Computed values

formula  system  theory  remark  ΔγGB (specific resistance change from the clean GB) [fΩ m²]  resistance-area product [fΩ m²]  ⟨R⟩, average electron reflection probability [%]  conductance per area from the Landauer formula [×10¹⁵ S/m²]
Sn at the (10-12)[1-210] symmetric tilt grain boundary in hcp Ru  replacing Ru, 2.92 solute atoms per nm²  PBEsol + Landauer transport  the same calculation in r2SCAN missed its lab check on pure metals' clean boundaries; may not be converged  0.105  0.649  52.9  0.8152